DFT results

ZnCu2SiSe2S2 [#42] by r2SCAN => NN Si–S separation 2.17 angstrom, NN Cu–S separation 2.27 angstrom, NN Si–Se separation 2.29 angstrom, NN Zn–S separation 2.39 angstrom
Mo2WTe6 [#156] by r2SCAN+rVV10 => NN Mo–Te separation 2.72 angstrom, NN W–Te separation 2.72 angstrom
IrSbTe [#198] by r2SCAN => NN Ir–Sb separation 2.66 angstrom, NN Ir–Te separation 2.69 angstrom
ZrHfO4 [#109] by r2SCAN => NN Hf–O separation 2.06 angstrom, NN Zr–O separation 2.07 angstrom
Ni2MgP [#62] by r2SCAN => NN Ni–P separation 2.23 angstrom, NN Mg–P separation 2.59 angstrom
V3GaO8 [#8] by r2SCAN+U => NN V–O separation 1.66 angstrom, NN Ga–O separation 1.89 angstrom
Sc11Nb3O24 [P1] by r2SCAN => NN Nb–O separation 1.93 angstrom, NN Sc–O separation 2.01 angstrom
ReO3-type ScF3 by r2SCAN => NN Sc–F separation 2.02 angstrom
RuS2O8 [#12] by r2SCAN+rVV10 => NN S–O separation 1.41 angstrom, NN Ru–O separation 1.96 angstrom
Sb2Te2Se [#160] by r2SCAN+rVV10 => NN Sb–Se separation 2.83 angstrom, NN Sb–Te separation 2.98 angstrom
MgBiO3 [#14] by r2SCAN => NN Mg–O separation 2.03 angstrom, NN Bi–O separation 2.06 angstrom
MnMg4Te4Se [#82] by r2SCAN+rVV10 => NN Mg–Se separation 2.58 angstrom, NN Mn–Te separation 2.73 angstrom